First-principles data

crystal  case  method  remark  ligand uptake energy (negative = exothermic) [eV]
clean bixbyite In2O3(111)  reaction In(hfac)* + Hhfac(g) → In(hfac)2* + H* (on O) at a top In atom (originally bonded to 5 O), in-plane supercell area: 1.78 nm2  ωB97M-V//r2SCAN+rVV10  not checked against measurements; a state may be metastable  -1.66
α-AlF3(01-12) with an added AlF3 monomer  reaction Al* + F* + SiI4(g) → AlI* + SiFI3(g) at the added Al atom (originally bonded to 5 F), in-plane supercell area: 1.92 nm2  HSE06-D3(BJ)//r2SCAN+rVV10  not checked against measurements  -0.04
chlorinated monoclinic HfO2(-111), with 9.2 Cl per nm²  reaction HfBr2* + Cl* + HBr(g) → HfBr3* + HCl(g) at a top Hf atom (originally bonded to 4 O and 3 Cl), 1.31 nm² cell  r2SCAN+rVV10  not checked against measurements; includes the strain of a crowded layer; may include a rearrangement of the surface  0.02
Mo(110) with an adatom  reaction Mo* + CO(g) → Mo(CO)* at the added Mo atom (originally bonded to 4 Mo), 1.75 nm² cell  rev-vdW-DF2//r2SCAN+rVV10  not checked against measurements  -2.20